compound, space group, system, method, atomic volume [Å³ per atom]
Ga4Sb3P, P-43m, +1% biaxial strain in the (001) plane, PET-OMat-S (machine-learned potential), 27.9